DFT results

Compound & Symmetry & System & Functional & Remark & Result \\
\hline
alpha-quartz silicon(IV) oxide & - & vanadium in an interstitial position, in the lowest form on its migration path & GGA-PBEsol & the supercell may bias an open shell's anisotropy; not checked against measurements & minimum principal component of the elastic dipole tensor, charge state +2, Fermi level at the valence band maximum (positive for expansion) -1.7 eV; second-largest principal value of the elastic dipole tensor P_ij at q = +2 with the Fermi level at the valence band edge (positive sign for expansion) -0.3 eV; P_max(q = +2, E_F = E_VBM), largest eigenvalue of the elastic dipole tensor (positive = expansion) 4.0 eV \\
anatase titanium(IV) oxide & I41/amd, tetragonal & Ga replacing Ti (Ga_{Ti}) & r2SCAN with HSE06 band edges & the host's gap is unsure; the carriers probably lie mostly on the host's atoms; this method missed its lab check & (+3/+2) thermodynamic transition level above the valence band edge 0.70 eV; (+3/+2) thermodynamic transition level below the conduction band edge 2.94 eV \\